PBE+U run on GdIr4Sn12 in Im-3 finished: total magnetic moment per atom = 0.42 Bohr magnetons per atom
DFT (PBEsol) run on In2ScLaO6 in P-6m2 finished: mass per unit volume = 5.806 g/cm³, average nearest-neighbor distance = 2.165 Å, lattice parameter a = 3.627 Å, unit cell dimension c = 12.79 Å, mean distance between the lanthanum site and the 5 closest atoms = 2.237 Å
DFT-LDA run on ordered AgCl0.25I0.75 in P3m1 finished: electron effective mass m* = 0.20 mₑ
DFT-LDA run on Sn2Ti2SSe7 in P3m1, +2.4% uniaxial strain along [11-20], other dimensions held finished: computed E_gap = 0.00 eV
MS2 run on WNbCrN3 in Imm2 finished: DOS near EF (about ±0.2 eV) = 0.351 states/eV per atom, spin polarization near EF = 20.33 %, maximum site-projected spin moment = 2.615 μB
SevenNet-l3i5 (machine-learned potential) run on In3AlO6 in R3, -0.8% biaxial strain in the (0001) plane finished: cell volume per atom = 11.9 Å³/atom
DFT-LDA run on LiLaNb2O7 in I-4m2 finished: lattice parameter a = 3.837 Å, unit cell dimension c = 19.13 Å, mass per unit volume = 5.232 g/cm³, average nearest-neighbor distance = 1.991 Å
DFT (PBEsol) run on Fe4Co3Pd in P4/mmm finished: ΔHf = -0.01 eV atom⁻¹
MACE-MPA-0 (machine-learned potential) run on Pb2CuCdO4 in P4/mmm finished: cell volume per atom = 17.0 Å³/atom
PET-OMat-S (machine-learned potential) run on MgCdW2O8 in P2 finished: wavenumber of the lowest-lying optical phonon at the Brillouin zone centre (negative if imaginary) = 93.18 cm^-1
WC run on ordered Ga0.5Al0.5Sb in P-4m2 finished: speed of sound (shear waves, polycrystal) = 2.478 km/s, Debye temperature derived from elastic moduli = 267.5 K
r2SCAN meta-GGA run on magnesium silicon nitride (MgSiN2) in R-3m (remark: doubtful: it includes the strain energy of another functional's geometry) finished: energy difference ΔE with respect to the Pna21 phase = 290.8 meV per atom